F-atom loss on electron ionization of gaseous SnFI3 (products: SnI3⁺ + F + 2 e⁻) was studied in CCSD(T)//ωB97X-D3(BJ) (remark: not checked against measurements), where its reaction threshold energy from thermochemistry at 0 K equals 12.18 eV. Within ωB97M-V//ωB97X-D3(BJ), the gas-phase dissociative ionization e⁻ + Co(MeCp) → Co⁺ + MeCp + 2 e⁻ (remark: not checked against measurements; unsure, as CCSD(T) disagrees) is found to have a reaction threshold energy from thermochemistry at 0 K of 10.17 eV. Within ωB97M-V//ωB97X-D3(BJ), O-atom loss on electron ionization of gaseous SbOBr3 (products: SbBr3⁺ + O + 2 e⁻) (remark: not checked against measurements) is found to have a reaction threshold energy from thermochemistry at 0 K of 11.99 eV. Within B2GP-PLYP-D3(BJ)//ωB97X-D3(BJ), the gas-phase dissociative ionization e⁻ + AlMe2(NMe2) → AlMe2⁺ + NMe2 + 2 e⁻ (remark: not checked against measurements) is found to have a reaction threshold energy from thermochemistry at 0 K of 10.18 eV. the gas-phase ion-pair formation e⁻ + InMe2(SMe) → InMe2⁺ + SMe⁻ + e⁻ was studied in PBE0-D3(BJ)//ωB97X-D3(BJ) (remark: not checked against measurements), where its reaction threshold energy from thermochemistry at 0 K equals 7.18 eV. the gas-phase dissociative ionization e⁻ + BO → B + O⁺ + 2 e⁻ was studied in CCSD(T)//ωB97X-D3(BJ) (remark: not checked against measurements), where its reaction threshold energy from thermochemistry at 0 K equals 21.70 eV. dissociative ionization of gaseous TiO(OH)2 by electron impact to give TiO(OH) + OH⁺ + 2 e⁻ was studied in PBE0-D3(BJ)//ωB97X-D3(BJ) (remark: not checked against measurements), where its reaction threshold energy from thermochemistry at 0 K equals 18.10 eV. Within ωB97M-V//ωB97X-D3(BJ), the gas-phase ion-pair formation e⁻ + GeMe2Br2 → GeMeBr2⁻ + CH3⁺ + e⁻ (remark: not checked against measurements) is found to have a reaction threshold energy from thermochemistry at 0 K of 10.01 eV. Within CCSD(T)//ωB97X-D3(BJ), the gas-phase dissociative ionization e⁻ + In(allyl)Me2 → InMe2⁺ + allyl + 2 e⁻ (remark: not checked against measurements) is found to have a reaction threshold energy from thermochemistry at 0 K of 7.99 eV. Within CCSD(T)//ωB97X-D3(BJ), dissociative electron attachment to gas-phase Rh(OH) giving OH⁻ and Rh (remark: not checked against measurements; a ground state's spin is unsure; an atom's spin-orbit lowering may be too small) is found to have a reaction threshold energy from thermochemistry at 0 K of 1.24 eV. the gas-phase ion-pair formation e⁻ + BHMeCl → BHMe⁺ + Cl⁻ + e⁻ was studied in PBE0-D3(BJ)//ωB97X-D3(BJ) (remark: not checked against measurements), where its reaction threshold energy from thermochemistry at 0 K equals 8.85 eV. the gas-phase dissociative electron attachment e⁻ + Ni(MeCp)F → NiF⁻ + MeCp was studied in B2GP-PLYP-D3(BJ)//ωB97X-D3(BJ) (remark: not checked against measurements; a ground state's spin is unsure), where its reaction threshold energy from thermochemistry at 0 K equals 2.15 eV. the gas-phase ion-pair formation e⁻ + Sn(OMe)2 → Sn(OMe)⁺ + OCH3⁻ + e⁻ was studied in CCSD(T)//ωB97X-D3(BJ) (remark: not checked against measurements), where its reaction threshold energy from thermochemistry at 0 K equals 8.49 eV. the gas-phase dissociative ionization e⁻ + CH2FCHF2 → CHF2 + CH2F⁺ + 2 e⁻ (parent molecule: 1,1,2-trifluoroethane) was studied in ωB97M-V//ωB97X-D3(BJ), where its reaction threshold energy from thermochemistry at 0 K equals 12.95 eV. the gas-phase dissociative ionization e⁻ + ZnMe(OSiH3) → ZnMe + SiH3O⁺ (rearranged) + 2 e⁻ was studied in PBE0-D3(BJ)//ωB97X-D3(BJ) (remark: not checked against measurements), where its reaction threshold energy from thermochemistry at 0 K equals 10.77 eV. the gas-phase ion-pair formation e⁻ + Si2H5(NiPr2) → SiH3SiH2NCH(CH3)2⁺ (rearranged) + iPr⁻ + e⁻ (parent molecule: (diisopropylamino)disilane) was studied in PBE0-D3(BJ)//ωB97X-D3(BJ) (remark: not checked against measurements), where its reaction threshold energy from thermochemistry at 0 K equals 8.29 eV.